Calculated properties

crystal	space group	system	method	remark	result
reaction Al(C2H5)(dmap)* → Al(C2H5)* + dmap* on Al-terminated θ-CuAl2(001)	-	dmap: 1-dimethylamino-2-propoxide	harmonic transition-state theory on optB88-vdW//rev-vdW-DF2	the same calculation in rev-vdW-DF2 missed its lab check on barriers; DFT didn't follow the whole path	log10 of the forward rate constant in s⁻¹ (200 °C) 2.4; log10 of the forward rate constant in s⁻¹ (300 °C) 4.2; log10 of the forward rate constant in s⁻¹ (400 °C) 5.5; log10 of the backward rate constant in s⁻¹ (300 °C, per site at unit coverages) 6.1
bare (110) face of tungsten	-	reaction HfCp(NMe2)3 → C11H22HfN3* + H* (by C-H scission; HfCp(NMe2)3 = (cyclopentadienyl)tris(dimethylamido)hafnium) at a full inhibitor layer of butanethiol (bound by BuSH → C4H9* + S* + ½ H2; 2.7 per nm²), less one molecule per cell,, 1.48 nm² surface unit cell	optB88-vdW//r2SCAN+rVV10	not checked against measurements	reaction energy (from the separated reactants to the adsorbed products) -1.86 eV
zinc monoxide	-	vacancy–Cu defect pair (V_Zn–Cu_Zn), charge -1, spin 1, about Cs symmetry, nucleus: Cu with 4 O at 1.82 to 1.93 Å, part of the defect and with the most spin	r2SCAN on HSE06 geometries	transition-metal guests' couplings missed their lab check; the orbital term is left out, and may be large	axial ⁶³Cu hyperfine coupling b (A∥ = a + 2b) 7.22 MHz
amorphous In-Zn oxide (In:Zn = 1:1)	-	Zn atom (bonded to 4 O at 1.95 to 2.07 Å), defect-free, quenched sample 2	r2SCAN with semicore states	such values missed their lab check; a learned potential made the glass; the sign means little, as η is near 1	quadrupole coupling C_Q of ⁶⁷Zn 17.7 MHz
BCl⁻ formation by electron attachment to gas-phase BCl2 with loss of a neutral chlorine atom	-	-	CCSD(T)//ωB97X-D3(BJ)	not checked against measurements	thermochemical threshold energy at 0 K 3.42 eV
calcium difluoride	Fm-3m, #225	CaF2-type, under uniaxial tensile stress along [110]	r²SCAN	past the first instability in r2SCAN	distance between the Ca-F neighbours that the load stretches most (at 27.5% tensile strain) 2.786 Å; distance between the Ca-F neighbours that the load stretches most (at 30% tensile strain) 2.831 Å; distance between the Ca-F neighbours that the load stretches most (at 32.5% tensile strain) 2.878 Å
SbOF⁺ formation from gas-phase SbO2F (e⁻ + SbO2F → SbOF⁺ + O + 2e⁻)	-	-	PBE0-D3(BJ)//ωB97X-D3(BJ)	not checked against measurements	thermochemical threshold energy at 0 K 12.21 eV
substrate-free HfO2 film 2 cation layers thick, cut parallel to the (101) plane of the tetragonal P42/nmc crystal	-	orientation given for a 3.6 × 3.6 × 5.2 Å bulk cell, uncapped film at its equilibrium in-plane lattice constants, areas referred to the as-cut film	r2SCAN+rVV10	not checked against measurements	energy of the crystal that it was cut from relative to the bulk monoclinic (P21/c) phase 127.8 meV per cation
alpha-tellurium(IV) oxide	P41212, #92	Na replacing Te	DD-RSH-CAM	the host's gap may be too wide	transition level above valence band (+1/-1) 1.55 eV; transition level below conduction band (+1/-1) 3.38 eV; transition level above valence band (-1/-3) 1.86 eV; transition level below conduction band (-1/-3) 3.07 eV
SiCl4 + AlI3 → SiCl3I + AlClI2 (gas-phase ligand exchange)	-	-	PBE0-D3(BJ)//ωB97X-D3(BJ)	not checked against measurements	reaction enthalpy at 298 K 10.1 kJ/mol
aqueous Si(CH3)(OH)2-NHSiH3 + F⁻ reaction (Si–N cleavage, SiCN cluster model)	-	plus 3 explicit H2O, etchant conc. 1 M, proceeding associatively	ωB97M-V/C-PCM//B3LYP-D4	this method missed its lab check; the change with temperature is unreliable; ωB97M-V's Si-N barriers are far below those from measured etch rates	log10 of the Eyring rate per bond in s⁻¹ (80 °C, 1 mol/L of etchant) -0.2
α-quartz SiO2(0001) surface with 9.7 geminal OH groups per nm²	-	etch step (*O)2Si(OH)2 + H2O(g) + NH3(g) → (*O)Si(OH)3 + *OH + NH3(g) (H2O breaking the Si-O back bond, with NH3 as the proton's relay), 1.44 nm² supercell	RPBE//r2SCAN+rVV10	r2SCAN+rVV10 missed its lab check on barriers	activation barrier (from the adsorbed state) 1.98 eV; transition-state energy (relative to the separated reactants) 1.46 eV; reverse barrier (from the adsorbed products) 0.31 eV
InP:C (F-43m, N_C = 6.1×10²⁰ cm⁻³, 3.12% of P sites)	-	periodically arranged neutral impurities, cell dimensions from r2SCAN+rVV10 for the undoped crystal, no spin-orbit interaction	HSE06 on r2SCAN geometries	this method missed its lab check	rise of the absorption edge 0.209 eV; optical effective mass of the holes 0.504 m_e; unscreened plasma energy 1.30 eV
Al replacing Ru at the coincidence heterointerface of RuAl(110) and the Ti-terminated (111) face of TiN	-	substituting on the most compressed Ru site, one antisite atom per 1.64 nm², matched at 13:21 surface cells, rotated by 11.3°, TiN strained by 1.7% and -1.2%	r²SCAN	not checked against measurements; an idealized interface, with no sites tried inside the TiN	segregation energy from a substitutional site in bulk RuAl (negative if bound) 0.27 eV
gas-phase ion-pair formation e⁻ + acnac → CH3CCHC(O)CH3⁻ + NMe⁺ (rearranged) + e⁻	-	parent molecule: the neutral radical of the 4-methylamino-3-penten-2-onato ligand	CCSD(T)//ωB97X-D3(BJ)	not checked against measurements	thermochemical threshold energy at 0 K 10.17 eV
Co/Si-terminated CoSi2(110) with one Si atom in the outermost plane replaced by B	-	-	rev-vdW-DF2	-	height of B above the clean surface's top atoms -0.59 Å; displacement of B from the lattice site 0.67 Å; distance from B to the nearest Co 2.03 Å; distance from B to the nearest Si 2.31 Å; Bader charge of B -0.24 e; largest displacement of a host atom 0.17 Å
bare (110) face of molybdenum	-	tris(tert-butoxy)(hydroxy)silane adsorbed, 1.12 nm² surface unit cell	optB88-vdW//r2SCAN+rVV10	not checked against measurements; crowded by its periodic images; the adsorbed molecule has a nearly broken bond	molecular adsorption energy (negative if bound) -1.70 eV
amorphous In-Zn oxide (In:Zn = 1:3)	-	O vacancy (charge +1; the missing O was bonded to 2 In and 2 Zn; nearest metals Zn at 1.8 Å, In at 2.1 Å, Zn at 2.2 Å, In at 2.9 Å and Zn at 3.0 Å)	HSE06 on r2SCAN geometries	not checked against measurements; a learned potential made the glass; it may ionize in a larger cell; this form is never the stable one in HSE06	standard deviation of the whole ESR pattern from In, Ga and H hyperfine splittings 133.3 mT; standard deviation of the whole ESR pattern from In, Ga and H hyperfine splittings (without the nucleus that adds most) 9.3 mT; participation ratio of the spin (as a share of a cell of about 150 atoms) 0.069
rhombohedral aluminium trifluoride	-	Na replacing Al	DD-RSH-CAM	this charge state isn't settled	distance from the Na atom to its nearest neighbour, F (charge 0) 2.02 Å; displacement of the Na atom from the lattice site (charge 0) 0.00 Å; distance from the Na atom to its nearest neighbour, F (charge -1) 1.95 Å; displacement of the Na atom from the lattice site (charge -1) 0.26 Å; distance from the Na atom to its nearest neighbour, F (charge -2) 2.04 Å; displacement of the Na atom from the lattice site (charge -2) 0.00 Å
bare RuAl(110)	-	surface Ru atom (bonded to 6 Al and 4 Ru, and to F of the adsorbate; level with the adsorbate-free surface's top heavy atom; one of 2 alike) beside reacted F2 (split into 2 × F (on Al and Ru)), coverage 1.00 per nm²	r2SCAN+rVV10	other products may be lower	shortest bond length Ru-Al 2.49 Å; longest bond length Ru-Al 2.79 Å; shortest bond length Ru-Ru 2.80 Å; longest bond length Ru-Ru 3.16 Å; bond length Ru-F (to the adsorbate) 2.31 Å
the transition state of the gas-phase reaction RuO4 + Si(OH)2(OSiH3)2 → RuO3(OSi(OH)(OSiH3)2)(OH)	-	singlet path; second reactant: a molecular model of a geminal silanol; surface modeled: silica	ωB97X-D3(BJ)	-	H-O distance (breaking bond) 1.33 Å; H-O Mayer bond order (breaking bond) 0.29; Ru-O distance (forming bond) 2.21 Å; Ru-O Mayer bond order (forming bond) 0.50; H-O distance (forming bond) 1.11 Å; H-O Mayer bond order (forming bond) 0.63
MeSO3H adsorbed on bare θ-TaN(0001), ending in Ta	-	coverage 1.12 per nm², intact	vdW-DF2	the same calculation in r2SCAN+rVV10 missed its lab check; the surface is metastable, as it has a lower form; at best metastable, as a reacted form is lower in r2SCAN+rVV10	adsorption energy (negative if bound) -0.87 eV
elementary step Mo(PF3)6* + * → Mo(PF3)5* + PF3* on tetragonal MoSi2(112) with Si termination	-	-	harmonic transition-state theory on RPBE//rev-vdW-DF2	the reactant is unbound in this method, so this means little	log10 of the forward rate constant in s⁻¹ (200 °C) -4.1; log10 of the forward rate constant in s⁻¹ (300 °C) -1.1; log10 of the forward rate constant in s⁻¹ (400 °C) 1.0
HfMo2	P63/mmc	r2SCAN structure	LAK	-	product ρλ of resistivity and mean free path (constant mean free path, along a) 14.8 ×10⁻¹⁶ Ω m²; product ρλ of resistivity and mean free path (constant mean free path, along c) 17.1 ×10⁻¹⁶ Ω m²; product ρλ of resistivity and mean free path (constant mean free path, from the conductivity's mean over directions) 15.5 ×10⁻¹⁶ Ω m²
a-InGaZnO (In:Ga:Zn = 5:1:6) with one O atom replaced by N	-	E_F at CBM, vs. ½N2 and ½O2, original O-site coordination: 1 Ga (1.82 Å) + 2 In (2.15, 2.16 Å)	HSE06 (relaxed in HSE06)	a learned potential made the glass; not checked against measurements, and a related check on crystals missed; one site in one model; may include the glass's own relaxation	formation energy (charge +1) 4.55 eV; formation energy (charge 0) 4.44 eV; formation energy (charge -1) 4.18 eV
the gas-phase reaction SiEt(NMe2)3 → Si(NMe2)3 + Et	-	-	CCSD(T)//PBE0-D3(BJ)	-	bond dissociation enthalpy at 298 K 369.4 kJ/mol
β-Si3N4 (0001) surface with NH2 and NH densities of 6.0 and 6.0 nm⁻², respectively	-	reaction N-H* + N-SiHCl2* → (N)2SiHCl* + HCl (later ligand exchange; following N-H* + SiHCl3 → N-SiHCl2* + HCl; the grafted Si is bonded to one NH of the surface), surface cell area 1.50 nm²	r2SCAN+rVV10	not checked against measurements	reaction energy (to the separated products) 1.88 eV; reaction energy (to the separated products, at the best site found) 1.14 eV; reaction energy (to the adsorbed products, before desorption) 0.96 eV; desorption energy of the gaseous product 0.93 eV
CCCCC adspecies on the Al termination of Al3Ta(110)	-	-	optB88-vdW//rev-vdW-DF2	the same calculation in rev-vdW-DF2 missed its lab check	formation energy (against CH4(g) and H2(g)) 9.22 eV
Ga2O3 in the amorphous state	-	Ga atom (neighbours O at 1.84, 1.86 and 1.89 Å; H at 1.81 Å; nearest metal Ga at 2.73 Å; 1.75 Å from the defect) at an O vacancy holding one H (charge 0; as H on metal; the missing O was bonded to 3 Ga; nearest metals Ga at 1.7 Å, Ga at 1.8 Å, Ga at 1.9 Å, Ga at 3.3 Å and Ga at 3.3 Å)	HSE06 on r2SCAN geometries	not checked against measurements; a learned potential made the glass; this method's Ga and In couplings were 30 to 70% too small in two measured radicals; the isotropic part lacks core polarization; this form is never the stable one in HSE06	isotropic ⁶⁹Ga hyperfine coupling 342 MHz; principal ⁶⁹Ga hyperfine value (smallest in size) 318 MHz; principal ⁶⁹Ga hyperfine value (middle in size) 319 MHz; principal ⁶⁹Ga hyperfine value (largest in size) 389 MHz
vanadium disilicide	P6222, #180	freestanding (0001) thin film (t = 0.21 nm), 1 atom thick, at 300 K, current in the [11-20] direction	r²SCAN	not checked against measurements; magnetic here, unlike the bulk, perhaps spuriously	ballistic conductance per width 3.84 G₀/nm; ballistic conductance per cross-sectional area 1.41 ×10¹⁵ S/m²; ratio to the bulk's ballistic conductance per area 3.46; ratio to the bulk's conductivity (at the same constant relaxation time) 13.4; share of the ballistic conductance in the majority spin channel 41 %
InGaZnO4 in the amorphous state	-	In atom (bonded to 5 O; 3.64 Å from the defect) at interstitial H (charge -1; as a hydroxyl; nearest metals In at 2.5 Å, Ga at 2.6 Å, Ga at 2.7 Å, In at 2.8 Å and Ga at 2.9 Å)	r²SCAN	not checked against measurements; a learned potential made the glass; metals trap two of the electrons, and in HSE06 such forms are almost never as stable as charge +1; without the cell's charged background, about 0.2 eV higher per unit of positive charge; with the core hole its sign may differ	initial-state In 1s binding-energy shift (relative to its element's mean in the defect-free film) 0.23 eV; initial-state In 1s binding-energy shift (relative to the same atom without the defect) 0.10 eV
TiN (100), bare	-	reaction HfCl4 → HfCl4* (between the inhibitors) at a full inhibitor layer of butanal (bound by butanal → C4H7O* + ½ H2; 5.6 per nm²), less one molecule per cell,, 1.78 nm² surface unit cell	optB88-vdW//r2SCAN+rVV10	not checked against measurements	reaction energy (from the separated reactants to the adsorbed products) -1.83 eV